The band of the O-H stretch of hydrogen-bonded OH bonded to Mo (one mode per cell) at the reacting site after the step O-MoOCl3* + H2O → O-MoOCl2(OH)* + HCl (earlier: MoOCl4 binds at O-H and loses Cl as HCl) on SiO2(101) (α-cristobalite, 4.9 single silanols/nm²) (supercell cross-section 1.6 nm²) was studied in r2SCAN+rVV10 (remark: the product may have lower forms), where its mean length of the bonds involved in the stretch equals 0.996 Å, its Cartesian IFC between the bonded atoms in the bond direction equals 33.9 eV/Å² and its hydrogen-bonding distance r(H···O) equals 1.67 Å.